orthorhombic Hg3S2Se [Pmn21] by r2SCAN meta-GGA => ΔEf -0.23 eV/atom